Simulation summary

According to r²SCAN+rVV10, orthorhombic NiTa2Se5 has a V/N of 22.1 Å^3/atom.
At the r2SCAN level, K2AuSb (Cmcm) shows a mass density of 4.83 g/cm^3 and a decomposition energy ΔE_d (compound minus competing phases) of -43 meV atom⁻¹.
At the HSE06 level, PbLuCuSe3 (Cmcm) shows a computed E_g^dir of 2.16 eV.
At the HSE06 level, Th3SbN3F3 (R3m) shows a computed E_g of 1.24 eV.
According to r2SCAN, LiRaSF (P4/nmm) has a V/N of 21.2 Å^3/atom.
According to r2SCAN, CsTl2Cl6 (F-43m) has a net spin moment of 0.11 μ_B/atom.
According to r2SCAN, Pd5CdSb (P4/mmm) has a net spin moment of 0.00 μ_B/atom.
According to r2SCAN, NaBaH3 (Pm-3m) has a formation energy of -0.47 eV atom⁻¹.
According to r²SCAN+rVV10, Li10Co5I24 (P-1) (remark: the magnetic order is undecided) has a net spin moment of 0.08 μ_B/atom.
At the r2SCAN level, CoGeTe (P2_1/c) shows a mass density of 7.99 g/cm^3, a decomposition energy ΔE_d (compound minus competing phases) of 11 meV atom⁻¹ and an atomization energy per atom of 3.75 eV atom⁻¹.
At the rev-vdW-DF2 level, NaSnAs (P6_3mc) shows a formation energy of -0.35 eV atom⁻¹.
At the r²SCAN+rVV10 level, RbCu3O4 (P4/mmm) shows a shear modulus μ of 29 GPa and an elastic modulus of 74 GPa.